compound  space group  functional  C46 [GPa]
monoclinic AgCu₂TeSe  P2₁/m, No. 11  r2SCAN  0.8